Computed values

Q: What does r2SCAN+rVV10 give for SnI [R-3m]?
A: The heat of formation is -0.2 eV per atom.

Task: estimate the r2SCAN meta-GGA result for BaBeSiO<sub>4</sub> [R3].
Answer: calculated lowest direct bandgap 5.20 eV

Q: What does DFT (PBEsol) give for ErCuP2 [Pnma]?
A: The average linear CTE at 300 K from full quasi-harmonic PBEsol calculations is 11.7 ppm/K and the magnitude ratio of negative to positive mode contributions to the CTE at 300 K (PBEsol) is 0.0 %.

Task: estimate the r2SCAN+rVV10 result for BI<sub>3</sub> [P6<sub>3</sub>/mmc].
Answer: calculated band gap 2.3 eV

Task: estimate the r2SCAN meta-GGA result for Sr<sub>2</sub>ZnBeF<sub>8</sub> [P2<sub>1</sub>].
Answer: mass density 4.06 g cm⁻³ and energy above the lowest-energy combination of other phases 50 meV atom⁻¹

Task: estimate the r2SCAN+rVV10 result for LaBiSe [I4/mmm].
Answer: heat of formation -1.7 eV per atom

Q: What does r2SCAN meta-GGA give for Na<sub>2</sub>CaSiO<sub>4</sub> [P2<sub>1</sub>3] (remark: without LO-TO splitting)?
A: The top zone-centre optical mode is 1011 cm-1.

Task: estimate the DFT (PBEsol) result for Zr<sub>2</sub>As<sub>3</sub>Se [P4mm].
Answer: logarithmic average phonon frequency ω<sub>log</sub> 18.2 meV and λ<sub>ep</sub>⟨(ħω)²⟩ 124 meV²

Q: What does r2SCAN+rVV10 give for In2Sn17 [P1]?
A: The calculated band gap is 0.7 eV.

Task: estimate the r2SCAN+D4 result for GaNH<sub>2</sub> [P3m1].
Answer: mass density 3.51 g cm⁻³ and energy above the lowest-energy combination of other phases -2 meV atom⁻¹

Q: What does r2SCAN+rVV10 give for TlAuGe<sub>2</sub>Br<sub>4</sub> [I4/mcm]?
A: The heat of formation is -0.4 eV per atom.

Q: What does Boltzmann equation in PET-MAD, on a structure that the potential relaxed and DFT didn't give for LiCu<sub>2</sub>VS<sub>4</sub> [P-42m] (temperature: 300)?
A: The average phonon thermal conductivity at 300 K from Boltzmann transport with an ML potential is 5.34 W/(m K), the MLIP-BTE lattice thermal conductivity κ<sub>L</sub> in the best-conducting direction at 300 K is 7.13 W/(m K), the smallest principal value of the MLIP-based BTE lattice thermal conductivity tensor at 300 K is 1.76 W/(m K), the highest-to-lowest directional ratio of lattice thermal conductivity κ<sub>l</sub> at 300 K obtained by solving the BTE with a machine learning potential (MLP) is 4.04, the isotopically pure mean κ<sub>L</sub> at 300 K (MLIP, BTE) is 5.38 W/(m K) and the average phonon broadening relative to mode frequency at 300 K from the BTE with a machine-learning force field is 2.8 %.